When MgZn3Hg2Te2Se4 (space group Cm, monoclinic) is calculated with GGA-PBEsol (remark: doubtful: the gap is so narrow that the bands may be inverted), the mean electron mass is 0.05 electron masses. When In3Ga3P4As2 (space group C222, orthorhombic) (superlattice, 2/2 stacking) is calculated with GGA-PBEsol, the mean electron mass is 0.05 electron masses. When ZrTiGe2O8 (space group P2/c, monoclinic) (superlattice, 2/2 stacking) is calculated with r²SCAN, the mean electron mass is 4.82 electron masses. When PTeS2 (space group P1, triclinic) is calculated with GGA-PBEsol, the mean electron mass is 0.44 electron masses. When Sn2Sb2O4ICl (space group Amm2) is calculated with GGA-PBEsol (remark: doubtful: it relaxed to a cell whose proportions differ from the given one's by over 8%), the mean electron mass is 0.34 electron masses. We ran r²SCAN on NaCuBrI (space group P3m1) and found that its mean electron mass is 0.25 electron masses. When Li4SiGeTe6 (space group Pmm2, orthorhombic) (superlattice, 1/1 stacking) is calculated with r²SCAN (remark: doubtful: the gap is so narrow that the bands may be inverted), the mean electron mass is 0.31 electron masses. We ran r²SCAN on Rb2ZrI3Br3 (space group R3m, rhombohedral) (superlattice, 1/1 stacking) (remark: doubtful) and found that its mean electron mass is 1.44 electron masses. When BaSrMg2P2H2 (space group P3m1, trigonal) (superlattice, 2/2 stacking) is calculated with GGA-PBEsol (remark: doubtful), the mean electron mass is 0.32 electron masses. When Al2SeS (space group Cmme, orthorhombic) (superlattice, 2/2 stacking) is calculated with r²SCAN, the mean electron mass is 0.43 electron masses. We ran rSCAN on In2H2SeS (space group P-1, triclinic) (superlattice, 2/2 stacking) and found that its mean electron mass is 0.29 electron masses. We ran WC on ScAlTe3 (scandium aluminum telluride) (space group Imm2, orthorhombic) (superlattice, 1/1 stacking) (remark: doubtful) and found that its mean electron mass is 1.67 electron masses. When CuHg2BS4 (space group I-4, tetragonal) is calculated with GGA-PBEsol (remark: doubtful: the gap is so narrow that the bands may be inverted), the mean electron mass is 0.07 electron masses. We ran GGA-PBEsol on K2BiSbS2Te2 (space group Pm, monoclinic) (superlattice, 1/1 stacking) and found that its mean electron mass is 0.18 electron masses. We ran DFT-LDA on CsKCAs2 (space group Cm, monoclinic) (superlattice, 1/1 stacking) (remark: doubtful) and found that its mean electron mass is 1.11 electron masses. When SiGeSe2S2 (space group P1, triclinic) (superlattice, 1/1 stacking) is calculated with vdW-DF-C09, the mean electron mass is 1.18 electron masses.